First-principles data

polar orthorhombic (Pca21) Hf0.5Zr0.5O2 with Sr on 3.12% of the cation sites and compensating vacancies on 1.56% of the O sites ((001) film at -3% biaxial strain, one quasi-random Zr16Hf15SrO63 cell, uniform polarization reversal with the polar and spacer layers swapping roles) was studied in r²SCAN (remark: not checked against measurements), where its ferroelectric switching energy barrier equals 69.0 meV per formula unit, its energy of the switched state referenced to the as-built state, dopants staying on the same sites equals 29.8 meV per formula unit and its P_s = ΔP/2 along the c axis equals 56.9 μC/cm².
Within RPBE-D3//r²SCAN+rVV10, MoCl5 adsorbed on fluorinated bixbyite In2O3(111), with 3.4 bridging F per nm² (coverage 0.56 per nm², reacted: split into MoOCl4 (with O from the surface, on F and In) and Cl (on In), 1 Mo-Cl bond opened) (remark: not checked against measurements; other products may be lower) is found to have a reactive adsorption energy from the gas (negative if exothermic) of -2.85 eV.
The (Mg_{B}–Mg_{B}) defect complex in h-boron nitride (space group No. 194) (at the measured lattice, charge -2, atom: Mg with 3 N at 1.88 to 2.00 Å, part of the defect) was studied in r²SCAN, where its ground-state q_Bader(Mg) equals 1.62 e.
Within r²SCAN+rVV10, the band of the rock of CH3 bonded to C (mixed with the C-C stretch of CH3 bonded to C; the highest in wavenumber of 3 such; one mode per cell) at the reacting site before the step O-SiH2(NHtBu)* + H2O → O-SiH2(OH)* + tBuNH2 (earlier: SiH2(NHtBu)2 binds at O-H and loses NHtBu as tBuNH2) on amorphous InGaZnO4 with 6.9 OH per nm² (1.2 nm² cell) (remark: not checked against measurements; one small patch, and a learned potential made the glass) is found to have a per-cell infrared absorption intensity for light polarized normal to the surface of 0.2 km/mol.
The etch step (*NH)Si(CH3)3 + HCl(g) → *NH2 + SiCl(CH3)3(g) (HCl breaking the last Si-N back bond) on α-cristobalite SiO2(101) at a single-silanol coverage of 4.9 groups/nm² (1.63 nm² cell) was studied in HSE06-D3(BJ)//r²SCAN+rVV10 with a CCSD(T) cluster correction (remark: r2SCAN+rVV10 missed its lab check on barriers; a higher saddle may lie on the way; the saddle covers only a later part of the step), where its barrier height ΔE‡ above the adsorbed pre-reaction complex equals 1.08 eV and its transition state energy E_TS referenced to the free reactants equals 0.32 eV.
monoclinic HfO2, space group P21/c, doped with chromium (12.5% of cation sites) and containing 3.12% compensating oxygen vacancies (stress-free, one quasi-random Hf28Cr4O62 cell) was studied in HSE06 on r²SCAN+rVV10 geometries (remark: not checked against measurements), where its calculated electronic band gap (counting any defect levels) equals 3.49 eV.
Within harmonic transition-state theory on optB88-vdW//rev-vdW-DF2, the reaction Ni(tmeda)Cl* + Al(CH3)2Cl2* → Ni(tmeda)(CH3)Cl* + Al(CH3)Cl2* on Al-terminated NiAl(100) (tmeda: tetramethylethylenediamine) (remark: the same calculation in rev-vdW-DF2 missed its lab check on barriers) is found to have a log10 k_fwd (s⁻¹ per site, unit coverages) at 200 °C of -6.2, a log10 k_fwd (s⁻¹ per site, unit coverages) at 300 °C of -3.0 and a log10 k_fwd (s⁻¹ per site, unit coverages) at 400 °C of -0.8.
Within r²SCAN, an O atom (bonded to 3 In; 2.83 Å from the defect) at interstitial H (charge -1; as H on metal; nearest metals Zn at 1.9 Å, In at 2.0 Å, Zn at 2.1 Å, Zn at 2.8 Å and In at 3.3 Å) in a-In-Zn-O (cation ratio In:Zn = 2:1) (remark: not checked against measurements; a learned potential made the glass; usually not the lowest form at this charge; without the cell's charged background, about 0.2 eV higher per unit of positive charge; with the core hole its sign may differ) is found to have an initial-state contribution to the O 1s binding energy shift from the average over O atoms in the defect-free film of -0.10 eV and an initial-state O 1s core-level shift (CLS) from the same atom's binding energy in the pristine structure of 0.03 eV.
H2* → 2 H* on H-precovered Ir(211) (9.1 H/nm²) (1.09 nm² cell) was studied in r²SCAN+rVV10//rev-vdW-DF2 (remark: not checked against measurements), where its surface reaction energy ΔE, each adsorbate in its own cell equals -1.10 eV.
Within rev-vdW-DF2, the band of the bend of CH bonded to two C and Pt (mixed with the C-C stretch of CH bonded to two C and Pt; the 3rd highest in wavenumber of 5 such; 3 modes per cell) at the reacting site after the step Pt(MeCp)Me3 → C9H15Pt* + H* (Pt(MeCp)Me3 dissociates at a C-H bond of the ring's methyl) on Ru(0001), with a quarter layer of O in hcp hollows (2×2) (1.0 nm² cell) (remark: not checked against measurements; the product may have lower forms) is found to have a per-cell infrared absorption intensity for light polarized normal to the surface of 15 km/mol.
a periodically repeated stack of (100)-oriented TiO2 and SnO2 layers on a common anatase lattice (3 and 1 cation planes in turn, stress-free) was studied in HSE06 on r²SCAN+rVV10 geometries (remark: not checked against measurements), where its energy relative to 0.75 anatase TiO2 + 0.25 rutile SnO2 equals 114.0 meV per formula unit.
Within PBE0-D3(BJ)/SMD//B3LYP-D4, H2O2/HF oxidation of the Ge-Ge bond in Ge(GeH3)3-GeH3, a cluster model of germanium, in water (3 further explicit waters, etchant at 1 mol/L, its parts already together, one-step oxidation) (remark: this method missed its lab check) is found to have a Gibbs energy change ΔG for forming the prereaction complex from the separated reactants at 25 °C of 20.6 kJ mol⁻¹, a ΔG‡ (separated-reactant reference), 2 Ge-O bonds form while Ge-Ge and O-O break and H transfers, 25 °C of 141.7 kJ mol⁻¹ and a Gibbs free energy of the product complex relative to the separated reactants at 25 °C of -313.0 kJ mol⁻¹.
An O atom (bonded to 3 Ga; 3.51 Å from the defect) at interstitial H (charge -1; as H on metal; nearest metals Zn at 1.6 Å, Ga at 1.7 Å, Ga at 3.0 Å, Ga at 3.1 Å and Ga at 3.6 Å) in a-Ga-Zn-O (cation ratio Ga:Zn = 5:1) was studied in HSE06 on r²SCAN geometries (remark: such values missed their lab check; a learned potential made the glass; usually not the lowest form at this charge), where its ¹⁷O C_Q equals 6.39 MHz.
Within transition-state theory on r²SCAN+rVV10, the reaction Al-O + HCl → Al-Cl + H-O of one molecule with one Al-O bond in amorphous Al2SiO5 (at one 1.81 Å bond picked as typical, with the attacked Al bonded to 4 O, and the leaving O to 1 Si and 2 Al at angles of 112° and 122° to the bond) (remark: not checked against measurements; a learned potential made the glass; other bonds change too; may be several orders of magnitude too high; the search is unsure in glasses with a metal; includes the molecule's move from another atom, where it may react more easily; no tunnelling or back reaction) is found to have a log10 of the reaction rate constant k in s⁻¹ at 25 °C, starting from the molecular precursor state beside the bond of -22.4.
The (Ti_{Zr}–N_{O}) defect complex in monoclinic zirconium(IV) oxide (space group No. 14) (in its lowest form at each charge) was studied in r²SCAN (remark: its two charges lie on unlike sites or axes; not checked against measurements), where its E(-/2+) - E_VBM equals 1.24 eV, its ∂(ε(+2/-1) − E_VBM)/∂P equals 1 meV/GPa and its pressure derivative of the (+2/-1) level depth below the conduction-band minimum equals 0 meV/GPa.
Within PBEsol on r²SCAN+rVV10 geometries, a shorted Hf0.5Zr0.5O2 FeCAP (Pca21 phase, (001) orientation) with RuAl(110) on both sides (8 cation planes thick, ordered alloy, CsCl-type RuAl strained to fit the film, abrupt single-domain model, polarization counted from cubic fluorite, with 1 O added for each outermost cation at its top interface, polarized away from the top interface) (remark: not checked against measurements; an electrode reconstructed) is found to have an out-of-plane electric field in the film (negative when opposite to the polarization) of 0.4 MV/cm.
The band of the Si-Si stretch of SiH3 bonded to Si (mixed with the motion of the slab's own bonds; 2 modes per cell) at the reacting site after the step Si2H6(g) → SiH3* + SiH3* (at two neighbouring top atoms (bare Si and bare Si)) on otherwise H-covered Si(111) (1.2 nm² cell) was studied in r²SCAN+rVV10 (remark: the product may have lower forms), where its mean length of the bonds involved in the stretch equals 2.346 angstrom and its Cartesian spring constant between the bonded atoms along the internuclear axis equals 8.7 eV/Å².
Within rev-vdW-DF2, the band of the S-H stretch of weakly hydrogen-bonded SH bonded to Ge (one mode per cell) at the reacting site after the step S-H* + SiMe3(NMe2) → S-SiMe3* + HNMe2 on Ge(100)-(2×1) with coadsorbed SH and H (one pair per dimer, all SH along one edge of the dimer row) (1.3 nm² cell) (remark: not checked against measurements; the product may have lower forms) is found to have a per-cell infrared absorption intensity for light polarized normal to the surface of 1.4 km/mol.
Within r²SCAN ΔSCF on r²SCAN+rVV10 geometries, a surface Cu atom (bonded to 8 Cu, and to 2 O of the adsorbate; level with the adsorbate-free surface's top heavy atom) beside reacted H2O2 (split into 2 × OH (on Cu)) on clean Cu(100) (coverage 0.99 per nm²) (remark: other products may be lower) is found to have a Cu 2p3/2 core-level binding energy (CLBE, Fermi-level reference, aligned to one measured peak) of 932.30 eV, a Cu 2p3/2 binding energy shift relative to the substrate peak of -0.50 eV, a Cu 2p3/2 CLS in the initial-state approximation, relative to the substrate peak of -0.80 eV and a ΔBE_final(Cu 2p3/2) vs. substrate peak of 0.30 eV.
The Cr_{Al} defect in tetragonal titanium trialuminide (space group No. 139) (the lowest of the inequivalent sites, rich limits set by the pure elements or spontaneous vacancies, ignoring other compounds) was studied in RPBE on r²SCAN geometries (remark: not checked against measurements), where its solution energy of Cr under Ti-rich conditions, relative to bulk Cr equals 0.80 eV and its solution energy of Cr under Al-rich conditions, relative to bulk Cr equals 1.32 eV.
Within r²SCAN+rVV10, CHF3 on an aminated monoclinic HfO2(001) slab with 3.8 bridging NH2 and 3.8 bridging OH per nm² (coverage 0.95 per nm², intact) (remark: the surface is metastable, as it has a lower form) is found to have a surface deformation energy of 0.03 eV, an energy cost of distorting the adsorbate from its free geometry to its adsorbed geometry of 0.02 eV, an adsorbate-slab interaction energy, excluding deformation energies of -0.50 eV, a change in nonlocal dispersion energy on adsorption of -0.20 eV, a zero-point vibrational energy difference upon adsorption of 0.02 eV and a harmonic wavenumber of the highest-frequency adsorbate mode of 3101 cm-1.
Within r²SCAN+rVV10, tetragonal (P42/nmc) HfO2 with Si on 3.12% of the cation sites and Ce on 3.12% of the cation sites (stress-free, one quasi-random Hf30SiCeO64 cell) (remark: not checked against measurements; the tetragonal cell is distorted, and is tetragonal only on average) is found to have a Hill bulk modulus, B_H of 202 GPa and a G_H of 74 GPa.
ZnO (P63mc) with P on 1.39% of the Zn sites (5.9×10²⁰ cm⁻³) (periodic array of neutral dopants, at the undoped r2SCAN lattice, site symmetry 3m) was studied in r²SCAN (remark: not checked against measurements), where its (E_F − E_CBM)_SOC − (E_F − E_CBM)_noSOC for the rigid-band pristine host with the same number of electrons equals 0.000 eV.
Within r²SCAN, an O atom (bonded to 2 Ga and 1 Zn; 3.50 Å from the defect) at an O vacancy holding two H (charge 0; as two H on metals; the missing O was bonded to 2 Ga and 1 Zn; nearest metals Ga at 2.0 Å, Zn at 2.0 Å, Ga at 2.3 Å, Ga at 3.2 Å and Ga at 3.2 Å) in a-Ga-Zn-O (cation ratio Ga:Zn = 2:1) (remark: not checked against measurements; a learned potential made the glass; with the core hole its sign may differ) is found to have an initial-state contribution to the O 1s binding energy shift from the average over O atoms in the defect-free film of -0.22 eV and an initial-state O 1s core-level shift (CLS) from the same atom's binding energy in the pristine structure of 0.00 eV.
The Pd_{Mo} defect in tetragonal moly disilicide (space group No. 139) (rich limits set by the pure elements or spontaneous vacancies, ignoring other compounds) was studied in RPBE on r²SCAN geometries (remark: not checked against measurements; may not be converged with the cell's size), where its solution energy of Pd under Mo-rich conditions, relative to bulk Pd equals 2.05 eV and its solution energy of Pd under Si-rich conditions, relative to bulk Pd equals 0.67 eV.
Within r²SCAN on r²SCAN+rVV10 geometries, a Si atom (in C6H16NSi; bonded to 2 H and N, and to N of the surface) of reacted SiH3(NiPr2) (split into C6H16NSi (on Ga and N) and H (on Ga)) on pristine GaN(10-10) (coverage 1.01 per nm²) (remark: other products may be lower) is found to have a ground-state partial charge on Si from Bader analysis of 2.81 e, a Bader charge on core-ionised Si, counting the hole's positive charge of 2.27 e and a Bader electrons gained by the adsorbate upon core-hole creation (overestimates the charge transfer) of 0.44.
The band of the Si-O stretch of OH bonded to Si (2 modes per cell) at the reacting site after the step O-H* + MoO2Cl2 → O-MoO2Cl* + HCl on Si0.5Ge0.5(100), with OH on each dimer's Si and H on its Ge, on alternate sides of the row (1.2 nm² cell) was studied in GGA-PBEsol (remark: one random arrangement of the alloy; the product may have lower forms), where its mean length of the bonds involved in the stretch equals 1.658 angstrom.
CH3C(CH3)NCCH3* → CH3C(CH2)NCCH3* + H* on Al/Cu-terminated θ-CuAl2(101) was studied in harmonic transition-state theory on optB88-vdW//rev-vdW-DF2 (remark: the same calculation in rev-vdW-DF2 missed its lab check on barriers), where its base-10 logarithm of the forward reaction rate constant in s⁻¹ at 200 °C equals 4.5, its base-10 logarithm of the forward reaction rate constant in s⁻¹ at 300 °C equals 6.0, its base-10 logarithm of the forward reaction rate constant in s⁻¹ at 400 °C equals 7.0 and its log10 k_b (s⁻¹ per site, unit coverages) at 300 °C equals 6.7.
Within r²SCAN, a Zn atom (neighbours O at 1.93, 1.99 and 2.00 Å; H at 1.70 Å; nearest metal Zn at 2.80 Å; 1.7 Å from the defect) at an O vacancy holding one H (charge 0; as H on metal; the missing O was bonded to 1 Ga and 2 Zn; nearest metals Zn at 1.6 Å, Ga at 1.9 Å, Zn at 1.9 Å, Ga at 3.3 Å and Ga at 3.4 Å) in a-Ga-Zn-O (cation ratio Ga:Zn = 1:1) (remark: a learned potential made the glass; this form is never the stable one in HSE06) is found to have a site-projected s spin magnetisation (PAW sphere) of 0.010 electrons, a p-projected spin density integrated over the atomic PAW sphere of 0.013 electrons and a d spin density integrated over the atom's PAW sphere of 0.006 electrons.
The O_{i} defect in ordered Hf0.5Zr0.5O2 (space group No. 7) (net spin 0 μB at charge 0 and 1 μB at charge -1) was studied in HSE (remark: a lower electronic state was found; one charge is never the lowest (negative U); from an extrapolated curve; such barriers missed their lab check, and real ones can be far lower), where its classical activation energy for electron capture at charge 0, from the CC diagram equals 0.11 eV and its electron capture barrier from Marcus theory (initial charge state 0) equals 0.03 eV.
An O atom (bonded to 3 Ga; 3.72 Å from the defect) at interstitial H (charge -1; as H on metal; nearest metals Ga at 1.6 Å, Ga at 1.7 Å, Ga at 2.7 Å, Ga at 3.1 Å and Ga at 3.1 Å) in amorphous In-Ga oxide (In:Ga = 1:5) was studied in r²SCAN (remark: such values missed their lab check; a learned potential made the glass; usually not the lowest form at this charge), where its ¹⁷O C_Q equals 6.14 MHz and its electric-field-gradient (EFG) asymmetry η equals 0.06.
The recoil ejection of Al from the surface of reconstructed F-terminated amorphous Al2O3 (kick along the outward normal to the Al atom, which has 3 Al-O and 1 Al-F bonds to the surface and lies 2.74 Å below the highest atom, 1.11 nm² cell at 0 K, one trajectory after a recoil of 20.64 eV) was studied in r²SCAN molecular dynamics (remark: a learned potential made the glass), where its displacement of Al along the outward surface normal after 40.81 fs equals 3.57 angstrom, its displacement of Al along the outward surface normal after 48.31 fs equals 4.01 angstrom, its displacement of Al along the outward surface normal after 57.94 fs equals 4.55 angstrom and its displacement of Al along the outward surface normal after 68.18 fs equals 5.09 angstrom.